{"compound": "OH-terminated m-HfO₂(1̄11) (terminal OH: 2.3 nm⁻², bridging OH: 2.3 nm⁻²)", "system": "surface O atom (bonded to H and Hf, and to Al of the adsorbate; 0.1 Å above the adsorbate-free surface's top heavy atom) beside the adsorbed product of the step O-AlMeCl* + H2O → O-AlCl(OH)* + CH4 (earlier: AlMe2Cl monomer binds at O-H and loses Me as CH4), coverage = 0.76/nm2", "method": "r2SCAN+rVV10", "remark": "the product may have lower forms", "d(O–H) [angstrom]": 0.96, "d(O–Hf) [angstrom]": 2.22, "interatomic distance of the O-Al bond (substrate to adsorbate) [angstrom]": 1.80}